| Compound | Symmetry | System | Method | Remark | Result |
|---|---|---|---|---|---|
| HfZrO$_{4}$ | Pc | Al$_{Hf}$–Al$_{Hf}$, polar orthorhombic phase, Hf and Zr in alternate (001) planes, charge -1, spin 1/2, about C1 symmetry, nucleus: Al with 6 O at 1.86 to 2.03 Å, part of the defect, 1.86 Å from the atom with the most spin | DD-PBE0 on HSE06 geometries | this charge is never the stable one | ²⁷Al C$_{Q}$ -6.01 MHz; Voronoi spin population of the atom -0.009 electrons |
| Ir(hfac)(CO)/Ir(100) | - | hfac: hexafluoroacetylacetonate | rev-vdW-DF2 | a bond is so stretched that an adsorbate may be little more than its pieces | adsorbate net charge from Bader charge analysis -0.94 e; ΔWF on adsorption, 1.86 nm² per adsorbate 0.14 eV; top harmonic vibrational frequency of the adsorbed species 3085 1/cm |
| aqueous [Fe(CN)2(H2O)4]⁺ | - | octahedral, doublet, ligand bound by 2 C; ligand, in any protonation state: cyanide | ωB97M-V/SMD//B3LYP-D4 with no outer waters | - | Wiberg index of the iron–carbon bond to the ligand 0.64; minimum Fe–water Wiberg bond order 0.22; max. WBI(Fe–OH2) 0.36 |
| the aqueous cleavage of the Zr-O bond of Zr(OSiH3)2(OH)-OSiH3 (a cluster model of a silicate of Zr) by HCl | - | 3 further explicit waters, etchant at 1 mol/L, its parts already together, an alternative to the lowest path found, a path on which the metal first binds the new group | ωB97M-V/C-PCM//B3LYP-D4 | this method missed its lab check; the metal has fewer neighbors than in many solids, so may react far more easily than its film; the metal may hold too few waters; ωB97M-V's barriers on metals are below measured ones; forms with a further bridge, which can be much lower, were left out | Gibbs free energy barrier at 25 °C (largest rise from the reactants or any preceding minimum) 101.1 kJ mol⁻¹ |
| non-polar orthorhombic (Pbcn) HfO2 with N on 3.12% of the anion sites and compensating vacancies on 1.56% of the O sites | - | clamped to the polar phase's (001) plane at -2% biaxial strain, in its own lowest orientation, Hf32O61N2 cell | r2SCAN+rVV10 | - | cell volume per cation 35.98 Å3; average biaxial film stress σ$_{f}$ (compressive negative) -3.3 GPa |
| gaseous Bi(C3HF6O)3(py)2 (C3HF6O has SMILES [O-]C(C(F)(F)F)C(F)(F)F) | - | from the crystal with space group P32, 3 formula units per primitive cell | rev-vdW-DF2 | - | permanent electric dipole moment (μ) 11.84 D; lowest harmonic vibrational wavenumber 7 1/cm; mean Bi–O bond distance 2.164 angstrom; mean Bi–N bond distance 2.711 angstrom |
| reaction NiCp(NO)* → Ni(NO)* + (Cp)* on Al/Ni-terminated NiAl(110) precovered with 6.4 CH3 per nm² | - | 0.94 nm² cell | optB88-vdW//rev-vdW-DF2 | the same calculation in rev-vdW-DF2 missed its lab check on clean surfaces' barriers; a lower path may have been missed; only an estimate, as no saddle converged | forward activation barrier from the adsorbed reactant 2.43 eV; E$_{a}$,app (from the gas-phase reactant) 0.52 eV |
| rutile SnO2 | P42/mnm | Al on Sn's site next to F on O's site, charge +1, spin 1/2, about Cs symmetry, nucleus: Sn with 6 O at 2.02 to 2.24 Å, 2.24 Å from the atom with the most spin | DD-PBE0 on HSE06 geometries | the isotropic part lacks core polarization | ¹¹⁹Sn isotropic hyperfine parameter 84.7 MHz; anisotropic ¹¹⁹Sn hyperfine coupling constant b (A∥ = a + 2b) 4.55 MHz |
| reaction SiHCl$_{3}$* → SiCl$_{3}$* + H* on Ru/Si-terminated CsCl-type RuSi(110) precovered with 14.4 Si per nm² | - | 0.97 nm² cell | rev-vdW-DF2 | - | Si-H bond length in the transition state (breaking bond) 1.60 angstrom; magnitude of the imaginary frequency at the transition state in the rigid-slab approximation 86 1/cm; total net Bader charge of the adsorbed species in the TS geometry -0.38 e; E$_{ZPE}$(TS) − E$_{ZPE}$(IS) -0.08 eV |
| AlN | - | Vac$_{Al}$–Y$_{Al}$, charge 0, spin 3/2, about Cs symmetry, nucleus: Al with 4 N at 1.87 to 1.88 Å, 1.88 Å from the atom with the most spin, mean of 2 alike | PBEsol on HSE06 geometries | the sign means little, as η is near 1 | ²⁷Al C$_{Q}$ 2.74 MHz |
| α-cristobalite SiO$_{2}$(101) slab bearing 4.9 single silanols (≡Si-OH) per square nanometer of surface | - | band of the O-C stretch of CH3 bonded to O (mixed with the bend of OH bonded to Hf and Si; the lower in wavenumber of 2 such; one mode per cell) at the reacting site after the step O-Hf(OMe)3* + H2S → O-Hf(OMe)2(SH)* + MeOH (earlier: Hf(OMe)4 monomer binds at O-H and loses OMe as MeOH), 1.6 nm² cell | r2SCAN+rVV10 | the product may have lower forms | d$_{avg}$ of the bonds involved in the stretching mode 1.417 angstrom; longitudinal Cartesian force constant between the bonded atoms 20.8 eV/Å²; relative contribution of the named vibration to the band 60 % |
| substitutional Ge on the Nb site in amorphous Ni$_{60}$Nb$_{40}$ | - | mean over sites | PBEsol on r2SCAN geometries | not checked against measurements; a learned potential made the glass; only 1 site gave a value; sites were chosen for an easy hop of the host's atom | migration barrier into a neighboring Nb vacancy 0.27 eV |
| distorted, bare (100) slab of cubic TaN | - | surface Ta atom (bonded to 5 N, and to C of the adsorbate; 0.4 Å below the adsorbate-free surface's top heavy atom; one of 2 alike) beside reacted CF3 (split into CF2 (on Ta) and F (on Ta)), coverage 0.65 per nm² | PBEsol ΔSCF on r2SCAN+rVV10 geometries | its lab check passed, but had no case like this; the thin slab distorts; the surface is metastable, as it has a lower form; the slab is probably too thin, so it may be 0.4 eV off; its calibration, in a metal, may not carry over; other products may be lower | Ta 4f7/2 BE (vs. E$_{F}$, one-point calibration to experiment) 23.35 eV |
| aqueous InCl$_{2}$(H$_{2}$O)-OIn(OH)$_{2}$(H$_{2}$O) + H$_{2}$O$_{2}$ reaction (In–O cleaved, etchant O–O bond preserved, In$_{2}$O$_{3}$ cluster model) | - | 3 further explicit waters, etchant at 1 mol/L, a path on which the metal first binds the new group | PBE0-D3(BJ)/SMD//B3LYP-D4 | this method missed its lab check; the metal has fewer neighbors than in many solids, so may react far more easily than its film; the metal may hold too few waters; ωB97M-V's barriers on metals are below measured ones; forms with a further bridge, which can be much lower, were left out | Gibbs free energy barrier at 25 °C (largest rise from the reactants or any preceding minimum) 34.3 kJ mol⁻¹; decadic logarithm of the Eyring–Polanyi rate per bond in s⁻¹ at 25 °C with etchant at 1 mol dm⁻³ 6.8 |
| the reaction Si2Cl6* → 2 SiCl3* on Si-terminated CoSi2(111) precovered with 8.1 Cl per nm² | - | 1.12 nm² cell | rev-vdW-DF2 | this method missed its lab check on clean surfaces' barriers; the barrier may be too high, as the path starts above the reactants' lowest state; the layer rearranges into a higher form than its reference, and a lower one may exist; only an estimate, as no saddle converged; the clean surface's value is doubtful; further bonds break past the saddle | transition-state energy relative to that on the clean surface, both referenced to the gas phase 4.28 eV |
| hexagonal Co | P6$_{3}$/mmc | in uniaxial strain normal to (11-20), lateral lattice held | PBEsol | past the first instability in PBEsol | total magnetic moment of the 2-atom cell at a tensile strain of 12% 3.34 Bohr magnetons; total magnetic moment of the 2-atom cell at a tensile strain of 15% 3.41 Bohr magnetons; total magnetic moment of the 2-atom cell at a tensile strain of 18% 3.47 Bohr magnetons; total magnetic moment of the 2-atom cell at a tensile strain of 21% 3.53 Bohr magnetons; total magnetic moment of the 2-atom cell at a tensile strain of 24% 3.58 Bohr magnetons; total magnetic moment of the 2-atom cell at a tensile strain of 27% 3.62 Bohr magnetons |
| adsorbate-free Si(001)-(2×1) strained biaxially by +3.0% in the surface plane | - | neutral S atom on Si's site, 2.51 nm² cell | rev-vdW-DF2//r2SCAN+rVV10 | r2SCAN+rVV10 missed its lab check; a bare dimer is flat rather than buckled in some state; includes a rearrangement of the surface; on this stretched face a flat dimer may be lower; the dopant has lost some of that site's bonds; the reference's carrier lies at the surface, so it depends on that one's depth | segregation energy to the 2nd atomic layer from the 9th (negative = energetically favored) -1.12 eV; E$_{seg}$, 9th → 3rd layer, between dimer rows (negative if favorable) -0.13 eV; ΔE(9→4) under a dimer row, negative when favorable -1.70 eV |
| gas-phase reaction TaF4(NMe2) → TaHF4 + MeN=CH2 | - | - | transition-state theory on ωB97M(2)//PBE0-D3(BJ) | not checked against measurements; the saddle lies below the separated products | base-10 logarithm of the high-pressure limiting rate constant (in s⁻¹) at 400 °C -1.4 |
| cubic CoSi | P2$_{1}$3 | freestanding 1.75-nm-thick (100)-oriented thin film, 32 atomic layers, both faces Co/Si-terminated and cut 0.87 Å above the next Co/Si layer, with 5.2 H atoms/nm² adsorbed in an ordered layer on the top face, 300 K, current along the more conductive in-plane <100> axis | RPBE on rescaled r2SCAN geometries | not checked against measurements; functionals differ widely on its moments | ballistic conductance divided by width (G$_{b}$/W) 4.39 G₀/nm; G$_{ballistic}$/A 0.191 ×10¹⁵ S/m²; ballistic conductance per unit area relative to bulk 2.53; conductivity relative to bulk at the same constant relaxation time 2.14; majority-spin ballistic conductance fraction G$_{maj}$/(G$_{maj}$ + G$_{min}$) 57 %; ballistic conductance normalized to the clean-film value in the same crystallographic direction 0.867 |
| fivefold-coordinated site on ScF$_{3}$(100) | - | ligand transfer F* + BCl3 → Cl* + BFCl2, which hands Cl to a top Sc atom (originally bonded to 5 F; already with 2 Cl in place of as many F), 1.62 nm² cell | ωB97M-V//r2SCAN+rVV10 | r2SCAN+rVV10 missed its lab check on barriers; a higher saddle may lie on the way; other bonds change too; the saddle covers only a later part of the step | intrinsic activation energy (relative to the adsorbed reactant) 0.29 eV; E$_{TS}$ relative to the separated reactants -1.02 eV; overall barrier height with desorption, max(E$_{j}$ − E$_{i}$) for state j after state i 1.33 eV |
| freestanding ZrO$_{2}$ membrane with (001) faces and 6 cation layers, derived from the polar oIII polymorph (Pca2_1) | - | polar axis c, 1×2 cell, with 2 × (OH⁻ added on the positive face and H⁺ added on the negative face), doped with 1 Ba for Zr and 1 O vacancy per 53 Å² cell, dopants in the middle layers | r2SCAN+rVV10 | not checked against measurements; sensitive to the arrangement of H; its sign can depend on which middle layer the dopants took | change in the vacuum level difference across the slab relative to the undoped slab (positively polarised face minus negatively polarised face) -0.32 eV |
| hexagonal MoC | P$\bar{6}$m2 | magnesium diffusion via vacancies, on Mo's site, paired with a vacancy of Mo | PBEsol on r2SCAN geometries | the same calculation in r2SCAN missed its lab check | Q at fixed vacancy concentration 2.48 eV |
| m-ZrO$_{2}$ | - | Ga$_{Zr}$–Al$_{Zr}$, charge -1, spin 1/2, about C1 symmetry | r2SCAN on HSE06 geometries | this charge is never the stable one | total net spin on aluminum atoms -0.01 electrons; total net spin on gallium atoms 0.00 electrons; total net spin on oxygen atoms 1.03 electrons; total net spin on zirconium atoms -0.01 electrons |
| GaP | - | Vac$_{Ga}$–Si$_{Ga}$, charge 0, spin 1, about Cs symmetry, nucleus: P with 4 Ga at 2.36 to 2.38 Å, 3.85 Å from the atom with the most spin, mean of 2 alike | r2SCAN on HSE06 geometries | - | Voronoi spin population of the atom 0.045 electrons |
| N dangling bond (backed by two Si) with added H near the interface of Si$_{3}$N$_{4}$ on the polar faces of Al$_{0.25}$Ga$_{0.75}$N | - | 3.4 Å into the amorphous Si3N4 from interface 2, the N face, (000-1), of Al0.25Ga0.75N against Si3N4 | HSE06 | one site in one model; a lower structure may be missing; a form with H as a separate proton is probably lower; not checked against measurements | binding energy with respect to atomic H (positive = exothermic binding), q = 0 → 0 4.41 eV |
| pseudomorphic Al0.25Ga0.75N on GaN(0001) | - | N atom (bonded to 4 Ga at 1.94 to 1.96 Å; 3.2 Å from the defect's centre; 3.5 Å into the GaN from the interface at the N face (000-1) of GaN) at an N vacancy (charge 0; spin moment 1 μB; 3.6 Å into the GaN from the interface at the N face (000-1) of GaN) in a stack | r2SCAN ΔSCF on HSE06 geometries | atoms' shifts narrowly missed their lab check; one small model of the interface; the alloy is an ordered stand-in; the mean of any spin-split line | ΔE$_{B}$(N 1s) relative to the same atom in the defect-free system -0.13 eV |
| theta-Al$_{2}$O$_{3}$ | - | H$_{i}$–Hf$_{Al}$, charge +1, spin 1/2, on the Al site with 6 O at a mean 1.93 Å, about Cs symmetry, nucleus: O with 4 Al at 1.79 to 2.00 Å, 2.48 Å from the atom with the most spin, mean of 2 alike | r2SCAN on HSE06 geometries | this charge is never the stable one; in a test radical the isotropic part was over 25% off the all-electron value | isotropic ¹⁷O HFCC -11.7 MHz; anisotropic ¹⁷O hyperfine coupling constant b (A∥ = a + 2b) -1.65 MHz |
| amorphous InGaZnO4 of low density (4.75 g/cm³) | - | O atom (neighbours Ga at 1.89 Å (which has 4 O), Zn at 2.00 Å (2 O), Zn at 2.13 Å (4 O), In at 2.21 Å (5 O); 2.5 Å from the defect) at an O vacancy (charge 0; the missing O was bonded to 2 In and 1 Zn; nearest metals Zn at 1.6 Å, In at 1.9 Å, In at 2.5 Å, Ga at 3.0 Å and Ga at 3.5 Å), 1 eV broadening, energy scale calibrated to ZnO's measured peak | r2SCAN with half a core hole | not checked against measurements; a learned potential made the glass | O K-edge absorption cross section at the 1st of 2 peaks 0.85 Mb; peak absorption cross section at the oxygen K edge (2nd peak out of 2) 1.39 Mb |
| clean (111) surface of copper | - | C atom (bonded to O and 3 C; one of 4 alike) of intact adsorbed Hf(OtBu)4, coverage 0.67 per nm² | r2SCAN on r2SCAN+rVV10 geometries | a charge-transfer final state, so the main line may lie higher | final-state partial charge on C from Bader analysis, including the charge of the core hole -0.50 e; extra electrons in the adsorbate's Bader volumes with the core hole relative to the ground state (overestimate of charge transfer) 0.43 |
| SiHI$_{2}$_ad on the NiSi(111) facet terminated by both Ni and Si and already bearing CH$_{2}$CHCH$_{2}$ at a surface density of 1.7 nm⁻² | - | 1.16 nm² cell | optB88-vdW//rev-vdW-DF2 | the same calculation in rev-vdW-DF2 missed its lab check on clean surfaces; an adsorbed state may be short-lived | formation energy w.r.t. HI(g) + SiH$_{4}$(g) + H$_{2}$(g) -2.78 eV; adsorption energy relative to that on the clean surface (positive = destabilized) 0.02 eV |
| the aqueous cleavage of the Si-N bond of Si(NH2)3-NHSi(OH)3 (a cluster model of silicon nitride) by HF with H3O⁺ | - | 3 further explicit waters, etchant at 1 mol/L, its parts already together, associative path | r2SCAN-D4/SMD//B3LYP-D4 | this method missed its lab check | free energy of the fifth transition state (hydrogen transfer) with respect to the isolated reactants at 25 °C -130.9 kJ mol⁻¹; free-energy difference at 25 °C (fifth intermediate, an adduct, minus separated reactants) -152.8 kJ mol⁻¹; Gibbs free energy of TS7 relative to separated reactants (Si–N cleavage, 25 °C) -112.4 kJ mol⁻¹ |
| gaseous Pd(allyl)H | - | name: (allyl)hydridopalladium | binary-encounter-Bethe (BEB) theory on G0W0 levels//ωB97X-D3(BJ) | not checked against measurements | electron collisional ionisation rate coefficient in a Maxwellian plasma with kT_e = 2 eV 7.5e-16 m³/s; electron collisional ionisation rate coefficient in a Maxwellian plasma with kT_e = 3 eV 4.9e-15 m³/s; electron collisional ionisation rate coefficient in a Maxwellian plasma with kT_e = 5 eV 2.6e-14 m³/s; electron collisional ionisation rate coefficient in a Maxwellian plasma with kT_e = 10 eV 1.2e-13 m³/s |